At the transition-state theory on ωB97M-V//r2SCAN+rVV10 level, HfI4 adsorbed on a full inhibitor layer of acetic acid (bound by AcOH + NH2* → C2H3O2* + NH3; 4.3 per nm²) on a-Si₃N₄ with 4.3 NH₂/nm² and 4.3 NH/nm² (1.16 nm² cell) (remark: not checked against measurements; one patch of a glass that a learned potential made; the slab has a lower form; with estimated vibrations) shows a Arrhenius activation energy of molecular desorption (250 °C) of 1.73 eV, a log10 of the rate constant of molecular desorption in s⁻¹ (150 °C) of -1.4, a log10 of the rate constant of molecular desorption in s⁻¹ (250 °C) of 2.6 and a log10 of the rate constant of molecular desorption in s⁻¹ (350 °C) of 5.2.
At the transition-state theory on rev-vdW-DF2//r2SCAN+rVV10 level, bis(acetylacetonato)dioxomolybdenum adsorbed on a full inhibitor layer of aniline (bound by aniline → C6H6N* + ½ H2; 2.0 per nm²) on clean (110) surface of tungsten (1.48 nm² cell) (remark: not checked against measurements; with estimated vibrations) shows a Arrhenius activation energy of molecular desorption (250 °C) of 4.12 eV, a log10 of the rate constant of molecular desorption in s⁻¹ (150 °C) of -26.2, a log10 of the rate constant of molecular desorption in s⁻¹ (250 °C) of -16.8 and a log10 of the rate constant of molecular desorption in s⁻¹ (350 °C) of -10.5.
At the transition-state theory on optB88-vdW//r2SCAN+rVV10 level, tricarbonyl(trimethylenemethane)ruthenium adsorbed on a full inhibitor layer of acetylacetone (enol) (bound by Hacac → C5H7O2* + ½ H2; 2.7 per nm²), less one molecule per cell, on bare Co(0001) (1.47 nm² cell) (remark: not checked against measurements; the inhibitors move aside, over an unknown barrier; with estimated vibrations) shows a Arrhenius activation energy of molecular desorption (250 °C) of 2.42 eV, a log10 of the rate constant of molecular desorption in s⁻¹ (150 °C) of -10.7, a log10 of the rate constant of molecular desorption in s⁻¹ (250 °C) of -5.2 and a log10 of the rate constant of molecular desorption in s⁻¹ (350 °C) of -1.4.
According to transition-state theory on r2SCAN+rVV10, bis(diethylamino)silane adsorbed on clean (110) surface of molybdenum (1.12 nm² cell) (remark: crowded by its periodic images) has a Arrhenius activation energy of molecular desorption (250 °C) of 3.63 eV, a log10 of the prefactor of molecular desorption in s⁻¹ (250 °C) of 20.5, a log10 of the rate constant of molecular desorption in s⁻¹ (150 °C) of -22.8, a log10 of the rate constant of molecular desorption in s⁻¹ (250 °C) of -14.5, a log10 of the rate constant of molecular desorption in s⁻¹ (350 °C) of -8.9 and a log10 of the rate constant of molecular desorption in s⁻¹ (450 °C) of -4.9.
According to transition-state theory on r2SCAN+rVV10, dichlorobis(cyclopentadienyl)hafnium adsorbed on a full inhibitor layer of acetylacetone (enol) (bound by Hacac → C5H7O2* + ½ H2; 2.5 per nm²), less one molecule per cell, on clean (0001) surface of ruthenium (1.57 nm² cell) (remark: not checked against measurements; with estimated vibrations) has a Arrhenius activation energy of molecular desorption (250 °C) of 1.25 eV, a log10 of the prefactor of molecular desorption in s⁻¹ (250 °C) of 18.6, a log10 of the rate constant of molecular desorption in s⁻¹ (150 °C) of 3.6, a log10 of the rate constant of molecular desorption in s⁻¹ (250 °C) of 6.5 and a log10 of the rate constant of molecular desorption in s⁻¹ (350 °C) of 8.4.
According to transition-state theory on HSE06-D3(BJ)//r2SCAN+rVV10, MoCl5 adsorbed on a full inhibitor layer of acetylacetone (enol) (bound by Hacac + OH* → C5H7O2* + H2O; 3.0 per nm²), less one molecule per cell, on hydroxylated monoclinic ZrO₂(-111) facet bearing 4.5 bridging OH groups per square nanometer (1.33 nm² cell) (remark: not checked against measurements; the reference layer relaxed to a lower form; with estimated vibrations) has a Arrhenius activation energy of molecular desorption (400 °C) of 0.71 eV, a log10 of the rate constant of molecular desorption in s⁻¹ (250 °C) of 9.7, a log10 of the rate constant of molecular desorption in s⁻¹ (400 °C) of 11.3 and a log10 of the rate constant of molecular desorption in s⁻¹ (550 °C) of 12.2.
At the transition-state theory on optB88-vdW//r2SCAN+rVV10 level, tetrakis(dimethylamido)hafnium adsorbed on a full inhibitor layer of tris(dimethylamino)(methyl)silane (bound by SiMe(NMe2)3 + H* → SiC5H15N2* + C2H7N; 1.4 per nm²), less one molecule per cell, on amorphous SiO2 with 4.1 OH per nm² (1.45 nm² cell) (remark: not checked against measurements; one patch of a glass that a learned potential made; the slab has a lower form; with estimated vibrations) shows a Arrhenius activation energy of molecular desorption (250 °C) of 1.46 eV, a log10 of the rate constant of molecular desorption in s⁻¹ (150 °C) of 1.6, a log10 of the rate constant of molecular desorption in s⁻¹ (250 °C) of 5.0 and a log10 of the rate constant of molecular desorption in s⁻¹ (350 °C) of 7.2.
According to transition-state theory on rev-vdW-DF2//r2SCAN+rVV10, MoOCl4 adsorbed on a full inhibitor layer of acetic acid (bound by AcOH + OH* → C2H3O2* + H2O; 5.4 per nm²) on a-Al₂O₃ (7.2 OH/nm²) (1.11 nm² cell) (remark: not checked against measurements; one patch of a glass that a learned potential made; the reference layer relaxed to a lower form; the slab has a lower form; with estimated vibrations) has a Arrhenius activation energy of molecular desorption (400 °C) of 0.65 eV, a log10 of the rate constant of molecular desorption in s⁻¹ (250 °C) of 11.3 and a log10 of the rate constant of molecular desorption in s⁻¹ (400 °C) of 12.7.
According to transition-state theory on r2SCAN+rVV10, aniline adsorbed on GaN(0001), with OH on three in four of the top Ga atoms and H2O on the rest (1.05 nm² cell) (remark: not checked against measurements; the polar slab has an unscreened field; the slab has a lower form) has a Arrhenius activation energy of molecular desorption (250 °C) of 0.64 eV, a log10 of the prefactor of molecular desorption in s⁻¹ (250 °C) of 17.5, a log10 of the rate constant of molecular desorption in s⁻¹ (150 °C) of 9.8, a log10 of the rate constant of molecular desorption in s⁻¹ (250 °C) of 11.3, a log10 of the rate constant of molecular desorption in s⁻¹ (350 °C) of 12.3 and a log10 of the rate constant of molecular desorption in s⁻¹ (450 °C) of 13.0.
According to transition-state theory on optB88-vdW//r2SCAN+rVV10, tricarbonyl(1,3-cyclohexadiene)ruthenium adsorbed on a full inhibitor layer of acetic acid (bound by AcOH → C2H3O2* + ½ H2; 5.6 per nm²), less one molecule per cell, on bare TiN(100) slab (1.78 nm² cell) (remark: not checked against measurements; with estimated vibrations) has a Arrhenius activation energy of molecular desorption (250 °C) of 1.41 eV, a log10 of the rate constant of molecular desorption in s⁻¹ (150 °C) of 2.9, a log10 of the rate constant of molecular desorption in s⁻¹ (250 °C) of 6.2 and a log10 of the rate constant of molecular desorption in s⁻¹ (350 °C) of 8.3.
According to transition-state theory on optB88-vdW//r2SCAN+rVV10, butyltrihydroxysilane adsorbed on amorphous HfO2 with 6.7 OH per nm² (1.19 nm² cell) (remark: not checked against measurements; one patch of a glass that a learned potential made) has a Arrhenius activation energy of molecular desorption (250 °C) of 1.84 eV, a log10 of the rate constant of molecular desorption in s⁻¹ (150 °C) of -1.4, a log10 of the rate constant of molecular desorption in s⁻¹ (250 °C) of 2.8, a log10 of the rate constant of molecular desorption in s⁻¹ (350 °C) of 5.7 and a log10 of the rate constant of molecular desorption in s⁻¹ (450 °C) of 7.7.
At the transition-state theory on rev-vdW-DF2//r2SCAN+rVV10 level, tricarbonyl(trimethylenemethane)ruthenium adsorbed on a-TiO₂ (4.1 OH/nm²) (1.46 nm² cell) (remark: not checked against measurements; one patch of a glass that a learned potential made) shows a Arrhenius activation energy of molecular desorption (250 °C) of 0.56 eV, a log10 of the rate constant of molecular desorption in s⁻¹ (150 °C) of 10.5, a log10 of the rate constant of molecular desorption in s⁻¹ (250 °C) of 11.8 and a log10 of the rate constant of molecular desorption in s⁻¹ (350 °C) of 12.6.
According to transition-state theory on ωB97M-V//r2SCAN+rVV10, MoO2Cl2 adsorbed on a full inhibitor layer of butylphosphonic acid (bound by BuPO3H2 + OH* → PC4H10O3* + H2O; 4.7 per nm²), less one molecule per cell, on a-Ta₂O₅ (4.7 OH/nm²) (1.27 nm² cell) (remark: not checked against measurements; one patch of a glass that a learned potential made; the reference layer relaxed to a lower form; the slab has a lower form; with estimated vibrations) has a Arrhenius activation energy of molecular desorption (400 °C) of 1.28 eV, a log10 of the rate constant of molecular desorption in s⁻¹ (250 °C) of 5.5, a log10 of the rate constant of molecular desorption in s⁻¹ (400 °C) of 8.3 and a log10 of the rate constant of molecular desorption in s⁻¹ (550 °C) of 10.0.
At the transition-state theory on r2SCAN+rVV10 level, MoO2Br2 adsorbed on bare Cu(111) (0.88 nm² cell) shows a Arrhenius activation energy of molecular desorption (250 °C) of 1.61 eV, a log10 of the prefactor of molecular desorption in s⁻¹ (250 °C) of 17.2, a log10 of the rate constant of molecular desorption in s⁻¹ (150 °C) of -2.0, a log10 of the rate constant of molecular desorption in s⁻¹ (250 °C) of 1.7, a log10 of the rate constant of molecular desorption in s⁻¹ (350 °C) of 4.2 and a log10 of the rate constant of molecular desorption in s⁻¹ (450 °C) of 5.9.
At the transition-state theory on HSE06-D3(BJ)//r2SCAN+rVV10 level, MoO2Cl2 adsorbed on amorphous WO₃ with 4.1 × 10¹⁴ OH/cm² (model of W native oxide) (1.46 nm² cell) (remark: not checked against measurements; one patch of a glass that a learned potential made) shows a Arrhenius activation energy of molecular desorption (250 °C) of 0.76 eV, a log10 of the rate constant of molecular desorption in s⁻¹ (150 °C) of 7.9, a log10 of the rate constant of molecular desorption in s⁻¹ (250 °C) of 9.6, a log10 of the rate constant of molecular desorption in s⁻¹ (350 °C) of 10.8 and a log10 of the rate constant of molecular desorption in s⁻¹ (450 °C) of 11.6.
According to transition-state theory on optB88-vdW//r2SCAN+rVV10, HfCl4 adsorbed on clean CoSi₂(111) terminated by a Si-Co-Si trilayer (1.10 nm² cell) (remark: not checked against measurements) has a Arrhenius activation energy of molecular desorption (250 °C) of 0.65 eV, a log10 of the rate constant of molecular desorption in s⁻¹ (150 °C) of 9.2, a log10 of the rate constant of molecular desorption in s⁻¹ (250 °C) of 10.7, a log10 of the rate constant of molecular desorption in s⁻¹ (350 °C) of 11.7 and a log10 of the rate constant of molecular desorption in s⁻¹ (450 °C) of 12.4.
According to transition-state theory on optB88-vdW//r2SCAN+rVV10, (dimethylamino)trimethylsilane adsorbed on hydroxylated rutile SnO2(110), with 4.7 terminal OH and 4.7 bridging OH per nm² (1.29 nm² cell) (remark: not checked against measurements; a lower, reacted state exists; sensitive to the slab's thickness) has a Arrhenius activation energy of molecular desorption (250 °C) of 0.82 eV, a log10 of the rate constant of molecular desorption in s⁻¹ (150 °C) of 8.0, a log10 of the rate constant of molecular desorption in s⁻¹ (250 °C) of 9.8, a log10 of the rate constant of molecular desorption in s⁻¹ (350 °C) of 11.1 and a log10 of the rate constant of molecular desorption in s⁻¹ (450 °C) of 12.0.
According to transition-state theory on r2SCAN+rVV10, (1-ethyl-1,4-cyclohexadiene)(ethylbenzene)ruthenium adsorbed on AlN(0001), with NH2 on three in four of the top Al atoms and NH3 on the rest (1.00 nm² cell) (remark: not checked against measurements; crowded by its periodic images; the polar slab has an unscreened field) has a Arrhenius activation energy of molecular desorption (250 °C) of 0.81 eV, a log10 of the prefactor of molecular desorption in s⁻¹ (250 °C) of 18.2, a log10 of the rate constant of molecular desorption in s⁻¹ (150 °C) of 8.5, a log10 of the rate constant of molecular desorption in s⁻¹ (250 °C) of 10.4, a log10 of the rate constant of molecular desorption in s⁻¹ (350 °C) of 11.6 and a log10 of the rate constant of molecular desorption in s⁻¹ (450 °C) of 12.5.